Compound; Space group; System; Method; Remark; Result
haydeeite (MgH₆Cu₃O₆Cl₂); -; neutral Clᵢ, cell size N_atoms = 36; DFT (PBEsol); -; "net spin magnetization integrated over the cell 5 μ_B; highest spin moment of any atom 0.514 μ_B"
Ruddlesden–Popper Sr₃Ti₂O₇; I4/mmm, No. 139; Re_Sr (9-fold site), substituted fraction x = 1/12; DFT (PBEsol); doubtful: the moment doesn't fit the electron count, so bands are partly filled on this k-mesh; "net spin magnetization integrated over the cell 1.222 μ_B; highest spin moment of any atom 0.529 μ_B"
calcium hexafluorotitanate; C2/m, No. 12; Lu_Ca, substituted fraction x = 1/4; BEEF-vdW; -; "net spin magnetization integrated over the cell 1 μ_B; highest spin moment of any atom 0.357 μ_B"
fergusonite lutetium niobate; C2/c, No. 15; In_Nb, substituted fraction x = 1/4; LDA+U; -; "net spin magnetization integrated over the cell 2 μ_B; highest spin moment of any atom 0.352 μ_B"
monoclinic AlNbO4; C2/m; Sn substituting for Al, 1 in 6; DFT (PBEsol); doubtful: the moment doesn't fit the electron count, so bands are partly filled on this k-mesh; "net spin magnetization integrated over the cell 0.558 μ_B; highest spin moment of any atom 0.096 μ_B"
zinc blende gallium phosphide; -; Ag_Ga, substituted fraction x = 1/27; r2SCAN meta-GGA; doubtful: the moment doesn't fit the electron count, so bands are partly filled on this k-mesh; "net spin magnetization integrated over the cell 1.25 μ_B; highest spin moment of any atom 0.140 μ_B"
barium indate; P4/mmm, No. 123; Ge_In, 25% Ge doping; r2SCAN+rVV10; doubtful; "net spin magnetization integrated over the cell 0.375 μ_B; highest spin moment of any atom 0.032 μ_B"
Mg₂HgZn₃S₆; Cm, No. 8; Sb_Zn (site 3 of 3), substituted fraction x = 1/9; BLYP; -; "net spin magnetization integrated over the cell 0.998 μ_B; highest spin moment of any atom 0.300 μ_B"
Ba₂SH₂; P-3m1, No. 164; Sb_S, substituted fraction x = 1/6; PBEsol+SOC; doubtful: the moment doesn't fit the electron count, so bands are partly filled on this k-mesh; "net spin magnetization integrated over the cell 0.869 μ_B; highest spin moment of any atom 0.214 μ_B; largest orbital moment magnitude on any atom 0.096 μ_B"
RhCo₂Ni₃Al₆; P4mm, No. 99; Fe_Rh, substituted fraction x = 1/4; r2SCAN meta-GGA; doubtful; net spin magnetization integrated over the cell 6.137 μ_B
Mn2Cl2BrI; Cm; neutral Mn interstitial, 24-atom cell; rVV10; doubtful: the moment doesn't fit the electron count, so bands are partly filled on this k-mesh; "net spin magnetization integrated over the cell 4.334 μ_B; highest spin moment of any atom 4.345 μ_B"
B1 aluminum nitride; -; Cl_N, 12.5% Cl doping; r2SCAN meta-GGA; doubtful; "net spin magnetization integrated over the cell 0.433 μ_B; highest spin moment of any atom 0.056 μ_B"
orthorhombic iron disilicide; -; Rh_Fe (site 2 of 2), substituted fraction x = 1/8; PBEsol+SOC; -; "net spin magnetization integrated over the cell 0.936 μ_B; highest spin moment of any atom 0.281 μ_B; largest orbital moment magnitude on any atom 0.002 μ_B"
Sc₂InF₇; Cmmm, No. 65; Zr_Sc, substituted fraction x = 1/8; r2SCAN+rVV10; -; "net spin magnetization integrated over the cell 0.999 μ_B; highest spin moment of any atom 0.395 μ_B"
Cs₃TeO₃F₃; R3, No. 146; Cl_O, substituted fraction x = 1/9; DFT (PBEsol); -; "net spin magnetization integrated over the cell 1 μ_B; highest spin moment of any atom 0.155 μ_B"
GdAlO3; Imma; neutral Al vacancy, 40-atom cell; r2SCAN meta-GGA; doubtful: the cells may be in different spin or electronic states, so their differences needn't come from the stated change; net spin magnetization integrated over the cell 59 μ_B
Cs₂LiCoC₆N₆; Fm-3m, No. 225; neutral V_Cs, cell size N_atoms = 32; r2SCAN meta-GGA; -; "net spin magnetization integrated over the cell 1 μ_B; highest spin moment of any atom 0.403 μ_B"
Pb2FeTaO6; Amm2; neutral Pb vacancy, 30-atom cell; r2SCAN+rVV10; not the ground state; "net spin magnetization integrated over the cell 13 μ_B; highest spin moment of any atom 3.912 μ_B"
CdZn₇O₈; P3m1, No. 156; neutral V_Zn (site 3 of 7), cell size N_atoms = 48; DFT (PBEsol); doubtful: the moment doesn't fit the electron count, so bands are partly filled on this k-mesh; "net spin magnetization integrated over the cell 1.357 μ_B; highest spin moment of any atom 0.284 μ_B"
In₄N₃P; Pm, No. 6; C_N (site 2 of 3), substituted fraction x = 1/12; DFT-LDA; doubtful; "net spin magnetization integrated over the cell 0.111 μ_B; highest spin moment of any atom 0.018 μ_B"
YSc₂Al₃N₆; P-3m1, No. 164; C_N (next to 6 Al), substituted fraction x = 1/24; DFT (PBEsol); -; net spin magnetization integrated over the cell 0.955 μ_B
SiO2; C2/m; Fe substituting for Si (site 1 of 3), 1 in 12; AM05; -; "net spin magnetization integrated over the cell 4 μ_B; highest spin moment of any atom 3.047 μ_B"
SrAgTeF; P4/nmm; Sb substituting for Te, 1 in 8; RS-DDH; doubtful; net spin magnetization integrated over the cell 1 μ_B
YBiO₃; C2/c, No. 15; Sn_Bi, substituted fraction x = 1/8; r2SCAN meta-GGA; -; "net spin magnetization integrated over the cell 1 μ_B; highest spin moment of any atom 0.142 μ_B"